First-principles data

With HSE, we obtain for Pb3Sn2S2Se3 [R3m, no. 160] (remark: doubtful) an electron effective mass m* of 0.12 m0. Calculations on BaMoN2 [P4/nmm, no. 129] with MS-B86bl yield a calculated energy gap of 0.00 eV. With GGA-PBEsol, we obtain for ScInGa2N4 [R-3m] (-1.2% biaxial strain in the (0001) plane) a lattice constant a of 3.083 Å, a c of 30.40 Å, a ρ of 7.070 g cm⁻³, a ⟨d_NN⟩ of 2.160 Å, a shortest Sc nearest-neighbour distance of 2.193 Å and a longest Sc bond length in the first coordination shell of 2.193 Å. Calculations on Ti2Ru5Ir [Amm2, no. 38] with r²SCAN yield a calculated energy gap of 0.00 eV. Calculations on Y2InSe [R-3m] with MS-PBEl yield a density of states N(E) averaged over approximately E_F ± 0.2 eV of 0.433 states/eV per atom and a Fermi-surface average of v_F of 5.230 10⁵ m/s. Calculations on RbAg2H2F [I4/mmm, no. 139] with HSE yield a calculated energy gap of 2.17 eV. Calculations on MgBePN3 [Cm, no. 8] with r²SCAN yield an electron effective mass m* of 0.52 m0. With vdW-DF, we obtain for Hf2TaMoS4Se4 [C2/m] (remark: not the ground state) a net magnetic moment μ of 0.19 μB/atom. With GGA-PBEsol, we obtain for SrCu2Se2 [I4/mmm, no. 139] (remark: doubtful) a hole eff. mass (directional harmonic avg.) of 1.043 m0. With rVV10, we obtain for Cu2Si2S3O3 [Pmm2, no. 25] a ρ of 3.275 g cm⁻³, a ⟨d_NN⟩ of 1.882 Å, a lattice constant a of 3.175 Å, a unit cell dimension b of 10.53 Å, a c of 4.969 Å and a mean O NN distance of 1.668 Å. Calculations on ZrPtGe2 [P4/nmm, no. 129] (on the lattice of ZrCoGe2) with LDA (VWN) yield a calculated energy gap of 0.00 eV. With WC, we obtain for ordered Ba0.5Sr0.5CdZn [P-3m1, no. 164] a volume per atom of 27.3 A^3/atom. With HSE06+BSE, we obtain for ZnZrO3 [Pnma] an index of refraction at 589 nm (excitons included) of 2.200. Calculations on ordered Rb2S0.5Se0.5 [P4/mmm, no. 123] with mBEEF yield a volume per atom of 42.0 A^3/atom. Calculations on NbTa4 [I4/mmm] (on the lattice of NbW4) with r2SCAN+SOC yield a density of states N(E) averaged over approximately E_F ± 0.2 eV of 1.179 states/eV per atom. Calculations on SrPbF6 (strontium hexafluoroplumbate) [P312, no. 149] with GGA-PBEsol yield an elastic stiffness c33 of 49.16 GPa, an elastic stiffness c44 of 28.32 GPa, a Poisson's ratio (Voigt–Reuss–Hill average) of 0.274, a polycrystalline longitudinal sound velocity of 2.679 km/s, a transverse elastic wave velocity in the polycrystal of 1.494 km/s and a θ_D^el of 187.4 K. With LDA, we obtain for Cs2SrCaBr6 [Fm-3m] a calculated smallest direct gap of 3.911 eV. With r²SCAN, we obtain for SrInCuS3 [Cmcm] a calculated smallest direct gap of 0.853 eV. With PET-OMat-S (machine-learned potential), we obtain for Zr3TaC2N2 [R-3m, no. 166] a volume per atom of 12.1 A^3/atom. With LDA, we obtain for YNiAuZn [R3m, no. 160] a density of states N(E) averaged over approximately E_F ± 0.2 eV of 0.563 states/eV per atom and a Fermi-surface average of v_F of 5.274 10⁵ m/s. Calculations on ZnHg3SSeTe2 [Cm] with Stillinger-Weber (force field) yield a transverse elastic wave velocity in the polycrystal of 1.561 km/s and a θ_D^el of 170.9 K. Calculations on Mo2RuAl [Immm, no. 71] with GGA-PBEsol yield a bulk resistivity at room temperature of 11.4 uOhm cm. With GGA-PBEsol, we obtain for MgNi2Al [P4/mmm, no. 123] (+1.5% uniaxial strain along [110]) a density of states N(E) averaged over approximately E_F ± 0.2 eV of 0.538 states/eV per atom, a Fermi-surface average of v_F of 4.944 10⁵ m/s, a strain energy per atom of 1.109 meV atom⁻¹ and a uniaxial stress σ (positive in tension) of 2.242 GPa. With HSE, we obtain for Nb2Pd [I4/mcm, no. 140] a lowest optical-branch frequency at the BZ center (negative for an imaginary mode) of 66.05 1/cm.